Simulation summary

crystal, case, method, shortest H-Ir distance from the solute [Å], Bader charge of the H solute [e], Voronoi volume of the H solute [Å³]
H segregated at the Σ9 (221)[11̄0] symmetric tilt grain boundary in fcc Ir, "most stable site, solute coverage of 1 atom per 0.89 nm²", r2SCAN meta-GGA, 1.72, -0.05, 11.1